First-principles data

optB88-vdW gives Bi_Si in MoSi (P2_13) (doped with 25% bismuth) a density of states within about 0.4 eV of the Fermi energy of 0.624 states/eV per atom. GGA-PBEsol gives Al_i^{0} in Al4CuRu (P4/mmm) (calculated in a cell of 24 atoms) a density of states within about 0.4 eV of the Fermi energy of 0.408 states/eV per atom. RPBE gives S substituting for N in Zr2CN (Pmmm) (under +3% of biaxial strain in the (100) plane ({110} on the underlying cubic axes), 1 in 8) a density of states within about 0.4 eV of the Fermi energy of 0.268 states/eV per atom. GGA-PBEsol gives a neutral Mn vacancy in CaMnSi (P4/nmm) (24-atom cell) a density of states within about 0.4 eV of the Fermi energy of 0.751 states/eV per atom, a spin polarization P close to the Fermi level of -0.69 %, a total magnetic moment per cell of 10.06 Bohr magnetons and a largest on-site spin moment of 2.003 Bohr magnetons. r²SCAN predicts that In2PAs (R-3m) has a density of states within about 0.4 eV of the Fermi energy of 0.454 states/eV per atom. SCAN predicts that tungsten disilicide (Fmmm) has a density of states within about 0.4 eV of the Fermi energy of 0.100 states/eV per atom. GGA-PBEsol gives Cu_Co (site 1 of 2) in Al4NiCo2Ir (Pmmm) (doped with 25% copper) a density of states within about 0.4 eV of the Fermi energy of 0.452 states/eV per atom, a total magnetic moment per cell of 0.000 Bohr magnetons and a largest on-site spin moment of 0.000 Bohr magnetons. LAK predicts that HfTa2WO8 (P-1) has a density of states within about 0.4 eV of the Fermi energy of 0.450 states/eV per atom. LDA gives Co4AlFe3 (Im-3m) (remark: doubtful: the average over energy may be far from the value at the Fermi level itself, and can even change the other way) a density of states within about 0.4 eV of the Fermi energy of 0.853 states/eV per atom and a spin polarization P close to the Fermi level of -36.25 %. LDA predicts that Zr_Hf in VTiHf2N4 (Cmmm) (doped with 25% zirconium) has a density of states within about 0.4 eV of the Fermi energy of 0.487 states/eV per atom, a spin polarization P close to the Fermi level of 4.76 %, a total magnetic moment per cell of 1.254 Bohr magnetons and a largest on-site spin moment of 0.618 Bohr magnetons. revPBE gives Se_P (site 2 of 4) in Al5GaAs2P4 (Cm) (sublattice concentration 1/12) a density of states within about 0.4 eV of the Fermi energy of 0.190 states/eV per atom. GGA-PBE predicts that a neutral O vacancy in CaPt3O4 (Pm-3n) (32-atom cell) has a density of states within about 0.4 eV of the Fermi energy of 0.303 states/eV per atom. r²SCAN gives MoWNb (P3m1) a density of states within about 0.4 eV of the Fermi energy of 0.467 states/eV per atom. GGA-PBE predicts that a neutral Au vacancy in Au (Im-3m) (32-atom cell) has a density of states within about 0.4 eV of the Fermi energy of 0.287 states/eV per atom. r²SCAN gives Fe_Ni (site 1 of 2) in Ni3CoSi8 (Cmmm) (sublattice concentration 1/6) a density of states within about 0.4 eV of the Fermi energy of 0.179 states/eV per atom. PW91 gives AlTi4Si4Ge3 (C2) a density of states within about 0.4 eV of the Fermi energy of 0.456 states/eV per atom and a mixing energy relative to TiSiGe and TiAlSi in the Fdd2 structure of -11.27 meV per atom.